Computed values

Formula  Space group  Case  Method  Remark  Result  experiment
NiRhP  P4/nmm, #129  (100) surface, d$_{slab}$ = 5.2 Å  DFT-LDA  doubtful: it includes the strain energy of another functional's geometry  specific surface energy 2.18 J m⁻²  -
Mo$_2$Ta$_5$  R$\bar{3}$m, #166  (0001) surface, d$_{slab}$ = 6.5 Å  DFT (PBEsol)  -  mean density of states in a window of roughly ±0.2 eV centred on E$_F$ 1.556 states/eV per atom  -
ZnTe  P6$_4$22, #181  rhodium replacing zinc (Rh$_{\mathrm{Zn}}$), site fraction 1/12  GW (G0W0@r²SCAN)  -  calculated width of the largest electronic gap close to E$_F$ 0.591 eV; calculated HOMO-LUMO gap 0.591 eV  undoped ZnTe (cubic, F-43m): band gap 2.26 eV (300 K)
In$_2$ZnMg$_6$  P$\bar{6}$2m, #189  (10$\bar{1}$0) surface, d$_{slab}$ = 21.0 Å  mBEEF  -  work function φ 3.98 eV  -
CaPdAlSi2  I-4m2  (100) surface, 6.1 Å film  HSE06 hybrid DFT  -  work function φ 4.27 eV  -
CuAcF$_6$  R$\bar{3}$m, #166  (11$\bar{2}$0) surface, d$_{slab}$ = 10.7 Å  vdW-DF2  -  ionization potential (IP) 8.96 eV  -
Ti$_3$Ca$_2$O$_8$  C2/m, #12  (110) surface, d$_{slab}$ = 10.4 Å  r2SCAN meta-GGA  -  ionization potential (IP) 6.29 eV  -
palmierite-type V$_2$Sr$_3$O$_8$  -  aluminum replacing vanadium (Al$_{\mathrm{V}}$), site fraction 1/8  DFT (PBEsol)  doubtful: two programs disagree under PBEsol  substitutional energy 5.03 eV  -
Mg3RhPt2  P-3m1  (10-10) surface, 3.8 Å film  r2SCAN meta-GGA  -  calculated band gap 0.00 eV  -
Ni$_2$ScB$_2$C  I4/mmm, #139  (100) surface, d$_{slab}$ = 10.0 Å  HSE06 hybrid DFT  -  mean density of states in a window of roughly ±0.2 eV centred on E$_F$ 0.362 states/eV per atom  -
CuNaBrI  P3m1, #156  -  HSE06 hybrid DFT  -  formation energy from the elements -1.03 eV atom⁻¹  -
Ga6N2As3Sb  Pmm2  -  HSE12s  -  calculated band gap 0.00 eV  -